Simulation summary

With HSE06 + Boltzmann transport with a constant mean free path, we obtain for Co2PdTa4Se12 (C2/m, monoclinic) (after r2SCAN structural relaxation, unit cell with b < a < c) (remark: the same calculation in r2SCAN missed its lab check; without dispersion, so weakly bound layers or chains may lie too far apart; its Fermi surface is small, so slight doping could change this greatly; this method found a gap on its coarse mesh, which may be false; may not be converged; so anisotropic that a polycrystal's value can lie far from the mean; numerically unsure, as it hardly conducts in one direction) an apparent carrier density from the size of the mean Hall coefficient at 295 K of 0.116 ×10²² cm⁻³.